First-principles data

| compound | symmetry | functional | absorption cross section per unit volume of a small sphere in water from 400 to 700 nm [μm²/μm³] | absorption cross section per unit volume of a small sphere in water from 700 to 1350 nm [μm²/μm³] |
|---|---|---|---|---|
| W2Ni6Ru | C2/m | r²SCAN | 8.5 | 3.1 |